{"formula": "180° DW on (10-10) in wurtzite-type Zn0.750Cd0.250O", "case": "inversion domain boundary of zigzag IDB* type, one randomly generated alloy arrangement with 216 sites", "xc": "LDA on r2SCAN+rVV10 geometries", "remark": "not checked against measurements", "domain wall energy [mJ/m²]": 153, "average activation energy per unit wall area for moving a flat domain wall by one step [mJ/m²]": 233}
{"formula": "ZrO2:Sc (Pca2₁, 6.25% cation-site substitution, 1.56% of O sites vacant for charge balance)", "case": "(001) film, equibiaxial strain -3%, one SQS realization (Zr30Sc2O63), lowest unconstrained path found for polarization switching in 32 f.u.", "xc": "r2SCAN", "remark": "not checked against measurements; the path passes a structure below both polar states", "polarization reversal barrier [meV per formula unit]": 22.2}
{"formula": "Me2O adsorbed on α-cristobalite SiO2(101) with 4.9 single silanols per nm²", "case": "molecular adsorption, coverage 0.61 nm⁻²", "xc": "ωB97M-V//r2SCAN+rVV10", "remark": "the same calculation in r2SCAN+rVV10 missed its lab check", "ΔE_ads (negative means binding) [eV]": -0.66}
{"formula": "Si impurity replacing Hf at the 180° DW on (010) in the polar o-phase (Pca2_1) of HfO2", "case": "with the tetragonal pattern reversed and the polar layers in register, which is locally Pbca, charge 0, defect at (0, 0, 0) of the non-polar parent's cell, one defect per 53 Å² of wall, wall moving with oxygen staying in its cation tetrahedron", "xc": "PBEsol on r2SCAN+rVV10 geometries", "remark": "not checked against measurements", "Ea for the wall step through the defect, easier direction [eV]": 1.260, "activation energy for the domain wall to step through the defect (harder direction) [eV]": 1.640, "overall DW propagation barrier across the defect site (easier direction) [eV]": 1.946, "largest overall uphill energy for the domain wall to get past the defect, harder of the two directions [eV]": 1.947, "Eb of the pristine domain wall (same wall area) [eV]": 1.937}